First-principles data

rhombohedral BaCu (space group R$\bar{3}$m); BEEF-vdW; density of states within about 0.4 eV of the Fermi level: 0.794 states/eV per atom
tetragonal KTaN$_2$(110) slab (space group I$\bar{4}$2d), 8.2 Å film; r2SCAN meta-GGA; surface energy: 1.82 J/m2